Calculated properties

1. bare Ru(0001) versus hydroxylated monoclinic ZrO2(-111), with 4.5 bridging OH per nm², initial uptake of bis(ethylcyclopentadienyl)ruthenium after the inhibitor aniline (100 Pa; a full layer wherever it stays), precursor at 10 Pa: transition-state theory on optB88-vdW//r²SCAN+rVV10 (no better than guessing on published processes) (remark: r2SCAN+rVV10 missed its lab check on sticking probabilities; first steps on ideal surfaces, not a film's selectivity; this approach missed its lab check on selectivity; uptake on Ru(0001) may be too high) log10 of the relative uptake rate on Ru(0001) versus ZrO2 at 150 °C 13.5